DFT results

r2SCAN run on P-Ti3AlC, dilute Sn solute (remark: it replaces Al) finished: solution energy at the solubility limit = 0.20 eV, solute misfit volume = 3.0 Å³ per solute atom, binding energy Eb of the most strongly bound adjacent solute–vacancy pair = 0.30 eV
r²SCAN+U run on tungsten molybdenum fluoride (WMoF6) (R-3, rhombohedral), (01-12) facet, top layer half a plane of F, then 2 F and WMo finished: mean specific surface energy = 0.83 J m-2, occupied surface-state energy referenced to the valence band top = 0.19 eV, unoccupied surface-state depth (Ec − Ess) = 2.09 eV, directionally averaged mean tensile surface stress f = 0.5 N/m
r2SCAN run on AgAlSeS(110) (Cc, monoclinic), top layer S, then Al, from the bulk band edges finished: EA = 4.1 eV
r²SCAN+rVV10 with HSE06 band edges run on AgScP2Se6 (P-31c), As on Se's site, in the growth that favours it most (remark: further charges may be stable) finished: formation energy (charge 0, Fermi level at VBM) = 1.26 eV, formation energy (charge -1, Fermi level at VBM) = 2.11 eV